Simulation summary

DFT (r2SCAN) gives O at the bcc Mo Σ9 (114)[11̄0] symmetric tilt GB (1 solute atom per 0.84 nm²) (remark: this method missed its lab check) an energy change on moving the solute from an interstitial site in bulk Mo to the most stable segregation site of -2.42 eV.